Simulation summary

crystal & case & functional & remark & result \\
\hline
NH-terminated TiN(111) (1 ML of NH on the sites of the next N layer) & B atom (in BCl2; bonded to 2 Cl, and to N of the surface) of the adsorbed product of the step N-H* + BCl3 → N-BCl2* + HCl, surface coverage 1.08 nm⁻² & PBEsol ΔSCF on r2SCAN+rVV10 geometries & its lab check passed, but had no case like this; an idealized termination; the product may have lower forms & core-level B 1s binding energy (from the Fermi level, calibrated to one measured line) 191.50 eV \\
adsorbate-free hexagonal La$_2$O$_3$(0001) & B atom (in B2H6; bonded to 4 H, and to La of the surface) of reacted B2H6 (rearranged), surface coverage 0.83 nm⁻² & r2SCAN ΔSCF on r2SCAN+rVV10 geometries & its lab check passed, but had no case like this; other products may be lower; a little less sure, as it converged slowly & core-level B 1s binding energy (from the vacuum level of the adsorbate-free surface, calibrated to one measured line) 192.89 eV \\